Simulation summary

[GGA-PBE] CaMg2Sb2 (P-3m1): θ_D from elastic constants = 279.9 K
[rigid-ion Morse (force field)] ordered BaTi₀.₅Zr₀.₅O₃ (P4/mmm): V/N = 14 Å3/atom
[revPBE+D3(BJ)] AgGaH₆K₂ (Fm3̄m), P = 3 GPa: calculated bandgap energy = 0.0 eV
[MACE-MPA-0 (machine-learned potential)] Li4MgGeO4 (C2/m) (remark: without LO-TO splitting): highest Γ-point phonon frequency = 557 cm⁻¹
[r²SCAN] Cr3Ir (Pm-3n), -1.6% uniaxial strain along [110]: N(E) within ~0.2 eV of E_F = 1.425 states/eV per atom, strain energy = 2.810 meV atom⁻¹, σ_uniaxial (tensile > 0) = -4.754 GPa
[WC] Sn2ZrTiO6 (P4/mmm), on the lattice of Pb2ZrTiO6: calculated minimum vertical band gap = 1.157 eV
[LAK] PdSSe (Pca2₁), ε_biax = +1.5% in the (001) plane, all other strains zero (remark: doubtful: the gap is so narrow that the bands may be crossed or inverted): calculated bandgap energy = 0.1 eV [lab value: unstrained PdSSe (PdS2 type): band gap = 0.65 eV]
[r²SCAN] Ge₂Pd₃Pt₂Sn₃ (P3m1): formation enthalpy = -0.2 eV atom⁻¹
[PET-OMat-S (machine-learned potential)] CdPb₂SeTe₂ (I4mm): V/N = 31 Å3/atom
[PET-MAD-S 1.6 (machine-learned potential)] AlTaO4 (Pbcn), +1% biaxial strain in the (010) plane: strain energy = 2.766 meV atom⁻¹, average in-plane stress (tensile positive) = 4.421 GPa
[GGA-PBE] Mg8S4Te3Se (P3m1): calculated minimum vertical band gap = 1.694 eV
[PET-OMat-S (machine-learned potential)] SnSi5 (C2/m): polycrystalline shear modulus in the Voigt-Reuss-Hill approximation = 46.80 GPa, Hill Young's modulus E_H = 115.9 GPa, ν_VRH = 0.238, empirical-model Hv = 7.068 GPa, polycrystalline P-wave velocity = 6.555 km/s, shear sound speed (polycrystalline) = 3.841 km/s
[PET-OMAD-S (machine-learned potential)] hexagonal B₂Nb, +2.4% equibiaxial strain in (0001): strain energy = 16.34 meV atom⁻¹, average in-plane stress (tensile positive) = 10.91 GPa
[r²SCAN0] Cu3TaTe3Se (R3m), -2.4% biaxial strain in the (10-10) plane: calculated minimum vertical band gap = 2.945 eV
[AM05] Pb3SnTi2O9 (Cmmm): calculated bandgap energy = 2.3 eV
[GGA-PBE] ordered Hf₀.₅Ti₀.₅SnO₄ (P3m1), ε = +1.5% along [0001], all other strain components zero (remark: doubtful): effective mass of electrons = 2.48 m_e
[HSE06@PBE] PbSrHf2O6 (P4/mmm): calculated bandgap energy = 4.7 eV
[AM05] Zr2TiVSi4 (Pmm2), at 12 GPa: calculated bandgap energy = 0.0 eV
[LDA] GaAl2N3 (P3m1), P3m1 order with 33% unlike pairs: formation enthalpy = -1.4 eV atom⁻¹
[MACE-MPA-0+D3(BJ) (machine-learned potential)] β-AlGaO₃ (C2/m), +3.6% equibiaxial strain in (010): frequency of the lowest Γ-point optical mode (negative values denote imaginary frequencies) = 117.2 cm⁻¹
[LDA] ordered ZnS₀.₇₅Se₀.₂₅ (Pm), +0.75% strain applied along the [001] axis: effective mass of electrons = 0.16 m_e
[r²SCANh] O₆Pb₂SbSc (P4/mmm) (remark: doubtful: the step to a band edge, which was taken from another method's bands, may not hold here): calculated minimum vertical band gap = 3.420 eV
[PBE+D3(BJ)] 3R-MoSSe (R3m), -1% biaxial strain in the (0001) plane: hole conductivity effective mass (directional harmonic mean) = 0.842 m_e, strain energy = 3.095 meV atom⁻¹, average in-plane stress (tensile positive) = -2.572 GPa
[mBJ] monoclinic WO3 (P21/c): calculated minimum vertical band gap = 2.102 eV [lab value: smallest direct gap = 3.5 eV (direct optical gap, photoelectrochemical)]